| crystal | system | method | remark | ground-state q_Bader(Cl) [e] | Q_Bader of Cl (final state, incl. core-hole charge) [e] | ΔN_Bader of the adsorbate (core-hole state minus ground state, overestimates charge transfer) | max–min spread in initial-state Cl 2p3/2 chemical shifts among like atoms [eV] |
|---|---|---|---|---|---|---|---|
| am-SiO2 with a surface concentration of 4.1 Si-CH3 moieties per nm² | Cl atom (in BCl2; bonded to B; one of 2 alike) of reacted BCl3 (split into CH3BCl2 (with CH3 from the slab, with no bond to the surface) and Cl (on Si)), coverage 0.69 per nm² | r2SCAN on r2SCAN+rVV10 geometries | one small patch, and a learned potential made the glass; other products may be lower | -0.71 | 0.06 | 0.21 | 0.05 |